DFT results

Compound, Space group, Method, Result
Ga₄CuBa₄, P4₂/nmc, r2SCAN meta-GGA, field gradient Vzz (Ba) 3.61 ×10²¹ V/m²; field gradient's asymmetry (Ba) 0.89; quadrupole coupling size (Ba) 20.6 MHz; highest NQR line (Ba) 11.6 MHz; field gradient Vzz (Cu) -7.56 ×10²¹ V/m²; field gradient's asymmetry (Cu) 0.00
Ga₃AuBa, I4mm, r2SCAN meta-GGA, field gradient Vzz (Ba) 6.08 ×10²¹ V/m²; field gradient's asymmetry (Ba) 0.00; quadrupole coupling size (Ba) 34.7 MHz; highest NQR line (Ba) 17.3 MHz
Na3RhF6, P21/c, r2SCAN meta-GGA, field gradient Vzz (Rh) -0.97 ×10²¹ V/m²; field gradient's asymmetry (Rh) 0.58
CaNiAs, I41md, r2SCAN meta-GGA, field gradient Vzz (Ca) 0.16 ×10²¹ V/m²; field gradient's asymmetry (Ca) 0.75; quadrupole coupling size (Ca) 0.157 MHz; highest NQR line (Ca) 0.032 MHz; field gradient Vzz (Ni) 2.42 ×10²¹ V/m²; field gradient's asymmetry (Ni) 0.19
CuRhMg₅, Cmcm, r2SCAN meta-GGA, field gradient Vzz (Rh) -3.50 ×10²¹ V/m²; field gradient's asymmetry (Rh) 0.95; field gradient Vzz (Cu) 2.21 ×10²¹ V/m²; field gradient's asymmetry (Cu) 0.46; quadrupole coupling size (Cu) 11.8 MHz; highest NQR line (Cu) 6.08 MHz
α-hydrogen iodate, -, r2SCAN+rVV10, field gradient Vzz (H) 2.96 ×10²¹ V/m²; field gradient's asymmetry (H) 0.16; quadrupole coupling size (H) 0.204 MHz; highest NQR line (H) 0.161 MHz; field gradient Vzz (I) -60.5 ×10²¹ V/m²; field gradient's asymmetry (I) 0.38
SnNi₆Sb, Pmm2, r2SCAN meta-GGA, field gradient Vzz (Sn) -0.48 ×10²¹ V/m²; field gradient's asymmetry (Sn) 0.99; field gradient Vzz (Sb) 1.71 ×10²¹ V/m²; field gradient's asymmetry (Sb) 0.12; quadrupole coupling size (Sb) 22.4 MHz; highest NQR line (Sb) 6.71 MHz
NiUAs₂, P4/nmm, r2SCAN meta-GGA, field gradient Vzz (Ni) 2.52 ×10²¹ V/m²; field gradient's asymmetry (Ni) 0.12; quadrupole coupling size (Ni) 9.87 MHz; highest NQR line (Ni) 4.94 MHz